TeAsI in P3m1 / PET-MAD-S 1.6+D3(BJ) (machine-learned potential) / wavenumber of the lowest-lying optical phonon at the Brillouin zone centre (negative if imaginary): 67.36 cm^-1